Calculated properties

AgCdGaTe3 (Cm) / r2SCAN+rVV10 / ΔHf -0.4 eV per atom
Hf2Ti2C3 (C2/m) / r2SCAN / ΔHf -1.0 eV per atom
Sn3Se3S (P21/m) / r2SCAN / ΔHf -0.4 eV per atom
V3GaN (Cmcm), no spin / r2SCAN / ΔHf -0.8 eV per atom
K2CoO2 (P21/c) / r2SCAN / ΔHf -1.4 eV per atom
silver indium ditelluride (I-42d) / r2SCAN+rVV10 / ΔHf -0.3 eV per atom [experiment: formation enthalpy -123 kJ/mol]
permanganate of potash (P21/c) / r2SCAN+rVV10 / ΔHf -1.6 eV per atom [experiment: KMnO4 (Pnma): formation enthalpy -813 kJ/mol (298 K)]
BaCuN (C2/c) / r2SCAN / ΔHf -0.5 eV per atom
silver bismuth sulphide (R-3m) / r2SCAN / ΔHf -0.3 eV per atom [experiment: AgBiS2 (phase not stated): formation enthalpy -118.6 kJ/mol (298 K, EMF)]
WSi2O6 (C2/c) / r2SCAN+U / ΔHf -2.7 eV per atom
Sr2(O2)F2 (C2/m) / r2SCAN+rVV10 / ΔHf -3.2 eV per atom
ZrTi2Ni9 (R-3m) / r2SCAN / ΔHf -0.4 eV per atom
SrCu3Ru4O12 (Im-3) / r2SCAN / ΔHf -1.3 eV per atom
Rh2Ge3 (R-3c) / r2SCAN / ΔHf -0.3 eV per atom
Hg2CdTe2S (Cmc21) / r2SCAN+rVV10 / ΔHf -0.3 eV per atom
damiaoite (PtIn2) / r2SCAN / ΔHf -0.6 eV per atom
Tm6Ni2Hg (Immm) / r2SCAN / ΔHf -0.4 eV per atom
half-Heusler ScPdSb (F-43m) / r2SCAN / ΔHf -1.1 eV per atom
beta-Zr2N2S / r2SCAN+rVV10 / ΔHf -2.0 eV per atom
CrTiO4 (P21/c) / r2SCAN / ΔHf -2.7 eV per atom
TbRh2Ge2 (I4/mmm) / r2SCAN / ΔHf -1.0 eV per atom
24R-carborundum / r2SCAN / ΔHf -0.3 eV per atom [experiment: SiC (phase not stated): formation enthalpy -67 kJ/mol (298 K)]
Cu2CoSiO5 (C2/m) / r2SCAN+U / ΔHf -1.7 eV per atom
cubic SrSnO3 (Pm-3m) / r2SCAN / ΔHf -2.4 eV per atom